{"compound": "product complex in the Hf(CH3O)3(SiH3) + CH3OH silylation channel of the gas-phase Hf(CH3O)4 + SiH4 reaction", "system": "multiplicity = 1", "method": "ωB97X-D3(BJ)", "H-O bond distance (bond that forms during the reaction) [Å]": 0.97, "bond order (Mayer) of the H–O bond formed on going from reactants to products": 0.93}
{"compound": "freestanding HfO2 membrane with (010) faces and 5 cation layers, derived from the polar oIII polymorph (Pca2_1)", "system": "bulk P ∥ c, clean slab", "method": "r2SCAN+rVV10", "remark": "not checked against measurements; it may have no barrier to the lower form; only metastable", "polar displacement at the film centre normalised to bulk, projected on the bulk polarisation direction [%]": 71, "absolute in-plane polar displacement of the cations with respect to the anions at mid-film [Å]": 0.216, "absolute out-of-plane polar displacement of the cations with respect to the anions at mid-film [Å]": 0.017}
{"compound": "P* on Ru(10-15)", "method": "rev-vdW-DF2", "shortest interfacial P–Ru bond, adsorbate P to surface Ru [Å]": 2.37}
{"compound": "amorphous Al2O3 surface with an OH density of 7.2 nm⁻²", "system": "reaction O-H* + MoO2Cl2 → O-MoO2Cl* + HCl at a full inhibitor layer of isopropanol (bound by iPrOH + OH* → C3H7O* + H2O; 3.6 per nm²), A = 1.11 nm², P = 10 Pa", "method": "transition-state theory on ωB97M-V//r2SCAN+rVV10", "remark": "not checked against measurements; one patch of a glass that a learned potential made; the slab has a lower form; with estimated vibrations", "k_B T² d ln k/dT for the reaction from the adsorbed state at 400 °C [eV]": 0.70, "log10 k_fwd (k_fwd in s⁻¹, adsorbed reactant) at 400 °C": 8.0, "log10 of the rate constant of the reverse reaction in s⁻¹ at 400 °C": 11.3, "log10 of the reaction probability per impingement at T = 400 °C": -5.6}
{"compound": "wurtzite AlN co-doped with Mg (16.7% of cation sites) and Ta (8.33% of cation sites)", "system": "zero pressure, single Al36Mg8Ta4N48 SQS realization, uniform (no nucleation or domain walls) switching through the layered hexagonal structure", "method": "r2SCAN meta-GGA", "remark": "not checked against measurements", "ferroelectric switching barrier [meV per formula unit]": 143.4, "ΔE(reversed − initial), same dopant site occupancy [meV per formula unit]": 6.6, "P_s along c (ΔP/2) [μC/cm²]": 127.2}
{"compound": "CaF2-type cobalt disilicide", "system": "Au incorporated on the Co sublattice next to a Co vacancy (Au_{Co}–V_{Co}), in the most stable geometry along its diffusion pathway", "method": "RPBE", "remark": "not checked against measurements", "minimum principal component of the elastic dipole tensor (positive = expansive) [eV]": 5.6, "median of the three elastic dipole tensor eigenvalues (positive when the crystal tends to expand) [eV]": 8.0, "P_1 (elastic dipole principal values ordered P_1 ≥ P_2 ≥ P_3, positive for dilatation of the crystal) [eV]": 8.8}
{"compound": "Si(001)-(2×1):H at an in-plane strain of +3.0%", "system": "reaction H* + H* → H2(g) (recombinative desorption; both atoms leave one Si atom) with both atoms from the first of two neighbouring top atoms that aren't dimerised (SiH-H and SiH-H), surface supercell of 2.51 nm²", "method": "rev-vdW-DF2//r2SCAN+rVV10", "remark": "r2SCAN+rVV10 missed its lab check on barriers; the saddle may be that of another motion", "activation energy [eV]": 1.83, "backward barrier from the adsorbed products [eV]": 0.11}
{"compound": "bare Si(100), with buckled dimers (p(2×2)) versus dried amorphous SiO2, with strained, exposed Si and 1.4 free OH per nm²", "system": "initial uptake of GeH4 with no inhibitor, precursor partial pressure 10 Pa", "method": "transition-state theory on HSE06-D3(BJ)//r2SCAN+rVV10 (no better than guessing on published processes)", "remark": "r2SCAN+rVV10 missed its lab check on sticking probabilities; first steps on ideal surfaces, not a film's selectivity; one patch of a glass that a learned potential made; the limits are for a further step that takes 1 s or no time; the slab has a lower form; this approach missed its lab check on selectivity; uptake on bare Si may be too low", "lower limit of [log10 R_uptake(bare Si) − log10 R_uptake(dried SiO2)] at 400 °C": 4.0, "lower limit of [log10 R_uptake(bare Si) − log10 R_uptake(dried SiO2)] at 500 °C": 3.6, "lower limit of [log10 R_uptake(bare Si) − log10 R_uptake(dried SiO2)] at 600 °C": 2.9, "upper bound on log10 of the uptake rate ratio of bare Si to dried SiO2 at 400 °C": 7.5, "upper bound on log10 of the uptake rate ratio of bare Si to dried SiO2 at 500 °C": 7.0, "upper bound on log10 of the uptake rate ratio of bare Si to dried SiO2 at 600 °C": 6.8}
{"compound": "non-crystalline Ga-Zn oxide of metal composition Ga:Zn = 1:1", "system": "O atom (bonded to 2 Ga and 1 Zn at 1.83 to 1.98 Å), undefected host, quenched structure no. 2", "method": "LAK on r2SCAN geometries", "remark": "such values missed their lab check; a learned potential made the glass", "¹⁷O C_Q [MHz]": 3.77}
{"compound": "pristine (010) facet of Pnma NiSi (smallest lattice constant b)", "system": "F atom (bonded to Si of the surface; one of 3 alike) of reacted NF3 (split into N (on Ni and Si) and 3 × F (on Si)), at a coverage of 0.89/nm²", "method": "r2SCAN on r2SCAN+rVV10 geometries", "remark": "the thin slab distorts; the surface is metastable, as it has a lower form; other products may be lower", "net Bader charge of the fluorine atom in the ground state [e]": -0.85, "net Bader charge of the core-ionized fluorine atom, core-hole charge included [e]": -0.08, "extra electrons in the adsorbate's Bader volumes with the core hole relative to the ground state (overestimate of charge transfer)": 0.26, "spread of the F 1s initial-state shifts across like atoms (highest minus lowest) [eV]": 0.09}
{"compound": "amorphous In-Ga oxide (In:Ga = 1:5)", "system": "Ga atom (bonded to 5 O at 1.85 to 2.19 Å), defect-free, quenched sample 1", "method": "r2SCAN with semicore states", "remark": "such values missed their lab check; a learned potential made the glass", "⁷¹Ga quadrupolar coupling constant C_Q [MHz]": 12.6}
{"compound": "wurtzite AlN co-doped with Mg (8.33% of cation sites) and Ta (4.17% of cation sites)", "system": "stress-free, Al42Mg4Ta2N48 SQS supercell, one configuration", "method": "HSE06 on r2SCAN+rVV10 geometries", "remark": "this method missed its lab check", "theoretical band gap E_g (counting any defect levels) [eV]": 4.2}